Calculated properties

| formula | space group | case | method | remark | result |
|---|---|---|---|---|---|
| hexagonal diamond Si(10-10) | P63/mmc | H-passivated thin film, t = 16.7 Å | PBE0@PBE | doubtful: differences from other cells or methods may come from unequal k-meshes, smearings or other settings | electron affinity (EA) 3.2 eV |
| MoCrC2 | P63/mmc | hafnium dopant on a molybdenum site, 1 out of 8 | PBE | - | density of states N(E) averaged over approximately EF ± 0.4 eV 0.398 states/eV per atom |
| Sn2Si3GeN8 | Pm | - | PET-MAD-S 1.6 (machine-learned potential) | - | volume per atom 12 Å³ per atom |
| SiTe2 | P-3m1 | two-dimensional crystal, 2 layers thick | PBE+D3(BJ) | - | WF 4.7 eV |
| Fe2CoNi(1 1 0) | P4/mmm | d_slab = 4.1 Å | MACE-MPA-0 (machine-learned potential) | - | surface energy per unit area 1.9 J/m2 |
| GeSi3O8 | C2/m | neutral antisite germanium on the silicon sublattice (site 2 of 2), 36-atom supercell, elemental reference states | PBE | doubtful: it includes the strain energy of another functional's geometry | formation enthalpy 3.9 eV |
| Ag2InAlSe4(1 0 0) | I-4 | d_slab = 9.0 Å | PBE+D3(BJ) | - | electron affinity (EA) 5.1 eV |
| γ-SnF2 | P41212 | (001) surface, 12.4 Å film | PBEsol | - | surface energy per unit area 0.2 J/m2 |
| Al2TeSe | - | two-dimensional crystal | LAK | doubtful | electron affinity (EA) 3.3 eV |
| CdSnTe3 | R3m | Sb substituting for Sn, 14.3% Sb | r²SCAN+D3(BJ) | - | density of states N(E) averaged over approximately EF ± 0.4 eV 0.496 states/eV per atom |
| Ni3Al2Sb2 | Cm | - | r2SCAN | - | density of states N(E) averaged over approximately EF ± 0.2 eV 0.401 states/eV per atom |
| Hf3TiN4 | Pm-3m | neutral hafnium vacancy, 32-atom simulation cell | PBE | - | density of states N(E) averaged over approximately EF ± 0.4 eV 0.359 states/eV per atom |
| BeFeNiSi | F-43m | - | LDA | - | density of states N(E) averaged over approximately EF ± 0.2 eV 0.492 states/eV per atom; average band velocity magnitude at EF 3.015 10⁵ m/s |
| NaNO2 | Imm2 | (010) surface, 8.1 Å film | r2SCAN | - | electron affinity (EA) 4.4 eV |
| SrCo2As2(1 0 1) | I4/mmm | d_slab = 11.3 Å | RPBE | doubtful: it includes the strain energy of another functional's geometry | surface energy per unit area 0.8 J/m2 |
| LaScBi2Al4O12 | P-42m | - | LAK | - | computed VBM–CBM gap 3.3 eV |